We ran r2SCAN with HSE06 band edges on the Na interstitial (Na(i)) in zinc-blende gallium arsenide and found that its (+1/0) level's depth below the conduction band minimum is 0.01 eV.
When As replacing Si (As(Si)) in 4H-silicon carbide (site at 0 0 0, multiplicity 2, Wyckoff letter a) is calculated with HSE (remark: further charges may be stable), the (+1/0) level's depth below the conduction band minimum is 0.05 eV. As measured, SiC (4H, P63mc) has a defect level below the conduction band of 66.8 meV (for As, donor, hexagonal site).
We ran HSE on P on Sn's site in rutile SnO2 [P42/mnm] (remark: further charges may be stable) and found that its (+1/0) level's depth below the conduction band minimum is 0.03 eV.